When tetragonal WMnPt2 (P4/mmm, No. 123) is calculated with r2SCAN, the zz component of the Pt electric-field-gradient tensor in its principal axis system is -4.49 ×10²¹ V/m² and the quadrupole asymmetry parameter for platinum is 0.00.
We ran r2SCAN on orthorhombic PtCuAuZn (Pmmm, No. 47) and found that its zz component of the Au electric-field-gradient tensor in its principal axis system is 20.6 ×10²¹ V/m², its quadrupole asymmetry parameter for gold is 0.49, its absolute value of eQV_zz/h at the gold nucleus is 272 MHz and its highest zero-field quadrupole resonance frequency of the Au nuclei is 141 MHz.
We ran r2SCAN on tetragonal MgPtAuIn (P4mm, No. 99) and found that its zz component of the Au electric-field-gradient tensor in its principal axis system is -9.84 ×10²¹ V/m², its quadrupole asymmetry parameter for gold is 0.00, its absolute value of eQV_zz/h at the gold nucleus is 130 MHz and its highest zero-field quadrupole resonance frequency of the Au nuclei is 65.1 MHz.
When Hg2Mo2O7 (P2/c) is calculated with r2SCAN, the zz component of the Hg electric-field-gradient tensor in its principal axis system is -58.4 ×10²¹ V/m², the quadrupole asymmetry parameter for mercury is 0.11, the absolute value of eQV_zz/h at the mercury nucleus is 546 MHz and the highest zero-field quadrupole resonance frequency of the Hg nuclei is 274 MHz.
We ran r2SCAN on triclinic Ir2Cu2Zn5 (P-1, No. 2) and found that its zz component of the Ir electric-field-gradient tensor in its principal axis system is -7.43 ×10²¹ V/m², its quadrupole asymmetry parameter for iridium is 0.95, its absolute value of eQV_zz/h at the iridium nucleus is 147 MHz and its highest zero-field quadrupole resonance frequency of the Ir nuclei is 83.6 MHz.
We ran r²SCAN+U on monoclinic Yb2CuOsO6 (C2/m, No. 12) and found that its zz component of the Os electric-field-gradient tensor in its principal axis system is -13.1 ×10²¹ V/m² and its quadrupole asymmetry parameter for osmium is 0.44.
When C16H14AuI3N2S4 (P21/m) is calculated with r²SCAN+rVV10, the zz component of the Au electric-field-gradient tensor in its principal axis system is -48.5 ×10²¹ V/m² and the quadrupole asymmetry parameter for gold is 0.46.
When monoclinic ordered La2Sn0.5Ge0.5 (P21/m, No. 11) is calculated with r2SCAN, the zz component of the Sn electric-field-gradient tensor in its principal axis system is 6.58 ×10²¹ V/m², the quadrupole asymmetry parameter for tin is 0.41, the zz component of the Ge electric-field-gradient tensor in its principal axis system is 5.43 ×10²¹ V/m², the quadrupole asymmetry parameter for germanium is 0.48, the absolute value of eQV_zz/h at the germanium nucleus is 25.7 MHz and the highest zero-field quadrupole resonance frequency of the Ge nuclei is 4.21 MHz.
When tetragonal La2Pt4AuAl3 (P-4m2, No. 115) is calculated with r2SCAN, the zz component of the Au electric-field-gradient tensor in its principal axis system is 0.05 ×10²¹ V/m² and the quadrupole asymmetry parameter for gold is 0.00.
We ran r2SCAN on Sc2VAuN (P4/mmm) and found that its zz component of the Au electric-field-gradient tensor in its principal axis system is 12.4 ×10²¹ V/m², its quadrupole asymmetry parameter for gold is 0.30, its absolute value of eQV_zz/h at the gold nucleus is 164 MHz and its highest zero-field quadrupole resonance frequency of the Au nuclei is 83.3 MHz.
We ran r²SCAN+U+rVV10 on HgMn5Cl12 (C2/m) and found that its zz component of the Hg electric-field-gradient tensor in its principal axis system is 4.43 ×10²¹ V/m², its quadrupole asymmetry parameter for mercury is 0.01, its absolute value of eQV_zz/h at the mercury nucleus is 41.4 MHz and its highest zero-field quadrupole resonance frequency of the Hg nuclei is 20.7 MHz.
When monoclinic Sr8PdPt2 (C2/m, No. 12) is calculated with r2SCAN, the zz component of the Pt electric-field-gradient tensor in its principal axis system is -6.56 ×10²¹ V/m² and the quadrupole asymmetry parameter for platinum is 0.25.
When tetragonal SrMg2PtIn (I4mm, No. 107) is calculated with r2SCAN, the zz component of the Pt electric-field-gradient tensor in its principal axis system is -15.0 ×10²¹ V/m² and the quadrupole asymmetry parameter for platinum is 0.00.
When triclinic C16H10HgN4O2 (P-1, No. 2) is calculated with r²SCAN+rVV10, the zz component of the Hg electric-field-gradient tensor in its principal axis system is -80.1 ×10²¹ V/m², the quadrupole asymmetry parameter for mercury is 0.26, the absolute value of eQV_zz/h at the mercury nucleus is 750 MHz and the highest zero-field quadrupole resonance frequency of the Hg nuclei is 379 MHz.
We ran r2SCAN on orthorhombic Mg2Pd5Au (Pbam, No. 55) and found that its zz component of the Au electric-field-gradient tensor in its principal axis system is -13.7 ×10²¹ V/m² and its quadrupole asymmetry parameter for gold is 0.18.
When orthorhombic ScHfPt4Ge2 (Amm2, No. 38) is calculated with r2SCAN, the zz component of the Hf electric-field-gradient tensor in its principal axis system is 11.2 ×10²¹ V/m².